Simulation summary

Calculations on Ba2CuAg3O4 (space group C2/m, monoclinic) with DFT (r2SCAN) yield an average nearest-neighbor distance around Cu (CN = 2) of 1.827 angstrom and an average nearest-neighbor distance around Ag (CN = 2) of 2.081 angstrom.
With DFT (PBEsol), we obtain for Ba8Cu3Au3Zn2 (space group Fmm2, orthorhombic) an average nearest-neighbor distance around Cu (CN = 2) of 2.648 angstrom.
With DFT (r2SCAN), we obtain for Cr2Cu2SbS6 (space group C2/m, monoclinic) an average nearest-neighbor distance around Cu (CN = 2) of 2.118 angstrom.